DFT results

ordered HgTe0.5Se0.5 (P-4m2) by PBE+D3(BJ) -> formation energy referenced to the F-43m phases of HgTe and HgSe 9.681 meV per atom